We ran r2SCAN on C in an interstitial position in Ni<sub>12</sub>TiSi<sub>3</sub> (#229) and found that its binding energy of one added C atom is -1.76 eV, its volume that one added C atom takes up is 8.7 Å³ and its change of the cell's net moment with one C atom added is 0.00 μB.

We ran r2SCAN on HfEuP<sub>2</sub> (#166) and found that its formation energy is -1.52 eV per atom.

We ran rev-vdW-DF2 on orthorhombic germanium(II) selenide and found that its density is 5.27 g/cm³ and its energy above competing phases is 31 meV/atom. Experimentally, it has a density of 5.52 g/cm³ (orthorhombic).

We ran r2SCAN on Sr2Y2CuGa3 (Pmm2) and found that its formation energy is -0.45 eV per atom.

When dimethylchloroborane at a temperature of 120 °C is calculated with PBE-D3, the reaction energy on oxide is -0.37 eV, the log10 of the selectivity for oxide is -3.44 and the log10 of the exposure that coats the hole, in Pa·s is 1.41.

When the (100) face of PbHf<sub>3</sub>B (#221) is calculated with r2SCAN+rVV10, the surface energy is 1.77 J/m².

We ran r2SCAN+rVV10 on Ca4O3(OH)2 (P-3m1) and found that its formation energy is -2.71 eV per atom.

We ran r2SCAN+rVV10 on Rh<sub>3</sub>Ru<sub>3</sub>Cs<sub>2</sub>P<sub>5</sub> (#119) and found that its volume is 20.2 Å³ per atom.

We ran RPBE on the (001) face of Ga<sub>2</sub>Ru<sub>2</sub>LaCa (#99) and found that its adsorption energy of N by RPBE is 0.01 eV.

When Si: silicon with 2 N, 1 Si and 1 H added, in charge state +1, structure b41b3f is calculated with r2SCAN, the energy from the start is -1.35 eV.

We ran r2SCAN on SrPd3 (Pm-3m) and found that its volume is 18.6 Å³ per atom.

When DyRuSi (Pnma) is calculated with r2SCAN, the density is 9.12 g/cm³, the energy above competing phases is 7 meV/atom and the states at Fermi level is 0.75 per eV per atom.

When PtYCaGe (#38) is calculated with r2SCAN, the formation energy is -0.97 eV per atom.

We ran r2SCAN on Pt<sub>3</sub>MgO<sub>6</sub> (#65) and found that its density is 10.46 g/cm³, its energy above competing phases is -42 meV/atom and its cohesive energy is 4.71 eV/atom.

We ran r2SCAN on the (001) face of BiGa<sub>4</sub>Ir<sub>5</sub> (#123) and found that its work function is 4.11 eV.

When HgPb<sub>2</sub>O<sub>2</sub>Cl<sub>2</sub> (#12) is calculated with a calculation of effective masses (r2SCAN on HSE06+D3's structure, without spin-orbit coupling), the hole mass in the lightest direction is 0.88 mₑ, the hole mass in the heaviest direction is 1.29 mₑ, the holes' distance to the next band at their edge is 1.17 eV, the electrons' least distance to the next band, among the states near their edge is 0.74 eV and the holes' least distance to the next band, among the states near their edge is 0.82 eV.

We ran a learned potential, on slabs that it relaxed and DFT didn't on Sn<sub>4</sub>AuNi<sub>2</sub> (#166) and found that its mean surface energy of the equilibrium shape, from slabs that a learned potential relaxed and DFT didn't is 1.17 J/m², its share of the equilibrium shape on its main form of face, from slabs that a learned potential relaxed and DFT didn't is 26 %, its flatness of the equilibrium shape, from slabs that a learned potential relaxed and DFT didn't is 1, its elongation of the equilibrium shape, from slabs that a learned potential relaxed and DFT didn't is 1.06 and its sphericity of the equilibrium shape, from slabs that a learned potential relaxed and DFT didn't is 0.97.

We ran HSE06 on CsCaAs (P63/mmc) and found that its calculated least direct gap is 0.95 eV.

We ran r2SCAN on La2IrSi3 (P6/mmm) and found that its magnetic moment is 0.00 μB per atom.

We ran r2SCAN+rVV10 on Ga<sub>5</sub>Ag<sub>5</sub>Te<sub>6</sub>S<sub>4</sub> (#3) and found that its formation energy is -0.39 eV per atom.

When BaCa4Te5 (I4/mmm) is calculated with r2SCAN+rVV10, the density is 4.50 g/cm³ and the cohesive energy is 4.27 eV/atom.

We ran BEEF-vdW on Sn<sub>2</sub>GaIrLa (#129) and found that its density is 8.71 g/cm³ and its states at Fermi level is 0.43 per eV per atom.

We ran r2SCAN+rVV10 on PdMg<sub>2</sub>La (#63) and found that its magnetic moment is 0.00 μB per atom.

When a −1% strained surface of F–Si–O–Si(O)–NH<sub>2</sub> dimers is calculated with PBE, the strain and crowding energy is 0.39 eV per dimer and the ionisation energy is 4.79 eV.

When layered LiRhO2 (R-3m) is calculated with r2SCAN, the density is 6.27 g/cm³ and the cohesive energy is 4.60 eV/atom.

We ran r2SCAN on CdSrOS (#186) and found that its formation energy is -1.91 eV per atom.

We ran r2SCAN on Cu<sub>3</sub>Mn<sub>4</sub>As<sub>4</sub> (#121) and found that its volume is 15.8 Å³ per atom.

We ran r2SCAN on Hf<sub>2</sub>PON (#156) and found that its density is 9.88 g/cm³, its energy above competing phases is 38 meV/atom and its cohesive energy is 6.96 eV/atom.

We ran r2SCAN+rVV10 on Mg<sub>2</sub>BaI<sub>6</sub> (#162) and found that its volume is 40.7 Å³ per atom.

When a neutral vacancy on the O sublattice in cubic spinel zinc gallium oxide (in the oxygen-rich limit) is calculated with r2SCAN, the formation energy is 5.36 eV.

We ran r2SCAN on PdLi<sub>2</sub>H<sub>2</sub> (#139) and found that its formation energy is -0.47 eV per atom.

We ran r2SCAN on Cu<sub>2</sub>Ni<sub>4</sub>Ca (#136) and found that its largest atomic moment is 0.46 μB, its magnetisation is 0.20 T, its size of the spin polarisation at Fermi level is 65 % and its lead of parallel spins over the best other order is 7.8 meV per magnetic atom.